Calculated properties

orthorhombic TaNb3S8 (Immm) was studied in LDA, where its density of states N(E) averaged over approximately EF ± 0.4 eV equals 0.563 states/eV per atom.
Within GGA-PBEsol, Sc at the Zr position in tetragonal CaZrMn4Si4 (P4/mmm) (1 out of 4) is found to have a density of states N(E) averaged over approximately EF ± 0.4 eV of 0.625 states/eV per atom, a spin polarization P close to the Fermi level of 3.71 %, a net μ_spin per cell of 29.18 μB and a max. atomic spin moment ms of 1.868 μB.
Neutral interstitial He in tetragonal PdNiGe (P4/nmm) (cell size N_atoms = 24) was studied in GGA-PBEsol, where its density of states N(E) averaged over approximately EF ± 0.4 eV equals 0.243 states/eV per atom.
Within HSE06, tetragonal Mg2PdNi (P4/mmm) is found to have a density of states N(E) averaged over approximately EF ± 0.4 eV of 0.275 states/eV per atom.
Within BEEF-vdW, Pb at the Si position in C54-TiSi2 (1 out of 24) is found to have a density of states N(E) averaged over approximately EF ± 0.4 eV of 0.388 states/eV per atom.
Within HSE03, Zn at the Cu position in cubic Pd7Cu (Fm-3m) (1 out of 4) (remark: doubtful) is found to have a density of states N(E) averaged over approximately EF ± 0.4 eV of 1.017 states/eV per atom.
TiCo8 (I4/mmm) was studied in r²SCAN+rVV10 (remark: doubtful), where its density of states N(E) averaged over approximately EF ± 0.4 eV equals 0.781 states/eV per atom, its spin polarization P close to the Fermi level equals -64.33 % and its max. atomic spin moment ms equals 1.784 μB.
RbHg (P-1) was studied in LDA, where its density of states N(E) averaged over approximately EF ± 0.4 eV equals 0.543 states/eV per atom.
Within r²SCAN, Fe at the Mo position in tetragonal Ti3MoRuCo (P4mm) (1 out of 4) is found to have a density of states N(E) averaged over approximately EF ± 0.4 eV of 0.643 states/eV per atom.
Within r²SCAN+SOC, Se at the P position in orthorhombic CuPS (Pnma) (1 out of 8) is found to have a density of states N(E) averaged over approximately EF ± 0.4 eV of 0.157 states/eV per atom.
Within vdW-DF2, Hf4Zr2CO2 (C2/m) is found to have a density of states N(E) averaged over approximately EF ± 0.4 eV of 0.774 states/eV per atom and an enthalpy of mixing ΔH_mix from the P-31m end members Zr6CO2 and Hf6CO2 of 1.458 meV atom⁻¹.
Within r²SCAN, a neutral Ti-on-W antisite in WTiC2 (Pmm2) (32-atom cell) is found to have a density of states N(E) averaged over approximately EF ± 0.4 eV of 0.655 states/eV per atom.
triclinic GaAl6P3As4 (P-1) was studied in r²SCAN+SOC, where its density of states N(E) averaged over approximately EF ± 0.4 eV equals 0.328 states/eV per atom.
Within HSE12s, tetragonal Ti4NiPt (P4/mmm) is found to have a density of states N(E) averaged over approximately EF ± 0.4 eV of 0.540 states/eV per atom.
As at the Cu position in NiAs-type SnCu (P63/mmc) (12.5% As doping) was studied in r²SCAN+D3(BJ), where its density of states N(E) averaged over approximately EF ± 0.4 eV equals 0.350 states/eV per atom.
Within OFR2, a neutral Cu antisite on the Pd site in cubic NbPdCu4 (F-43m) (cell size N_atoms = 24) is found to have a density of states N(E) averaged over approximately EF ± 0.4 eV of 0.546 states/eV per atom.
monoclinic Fe10CoPd (C2/m) was studied in LDA, where its density of states N(E) averaged over approximately EF ± 0.4 eV equals 0.968 states/eV per atom, its spin polarization P close to the Fermi level equals -13.27 % and its max. atomic spin moment ms equals 2.642 μB.
tetragonal AgCu6 (I4/mmm) was studied in r²SCAN+SOC, where its density of states N(E) averaged over approximately EF ± 0.4 eV equals 0.282 states/eV per atom.
Within MS-B86bl, Mo at the Mn position in tetragonal ScMnPt2 (P4/mmm) (1 out of 8) is found to have a density of states N(E) averaged over approximately EF ± 0.4 eV of 0.486 states/eV per atom, a spin polarization P close to the Fermi level of -32.15 % and a max. atomic spin moment ms of 4.004 μB.
Within r²SCAN, Ir at the Pt position (site 1 of 3) in orthorhombic Sr2HfPt4Ge3 (C222) (1 out of 12) is found to have a density of states N(E) averaged over approximately EF ± 0.4 eV of 0.529 states/eV per atom.
monoclinic Sc4PSe2S (P2/m) was studied in HSE06, where its density of states N(E) averaged over approximately EF ± 0.4 eV equals 0.360 states/eV per atom.
Within HSE06, orthorhombic Mn6Co5Ni (Immm) is found to have a density of states N(E) averaged over approximately EF ± 0.4 eV of 0.661 states/eV per atom, a spin polarization P close to the Fermi level of -66.44 % and a max. atomic spin moment ms of 3.624 μB.
Within GGA-PBEsol, tetragonal Mg2VRh5B2 (P4/mbm) is found to have a density of states N(E) averaged over approximately EF ± 0.4 eV of 0.394 states/eV per atom, a spin polarization P close to the Fermi level of 15.72 % and a max. atomic spin moment ms of 0.427 μB.
In at the Ge position in orthorhombic YPt2Ge (Pnma) (1 out of 8) was studied in r²SCAN+SOC, where its density of states N(E) averaged over approximately EF ± 0.4 eV equals 0.328 states/eV per atom.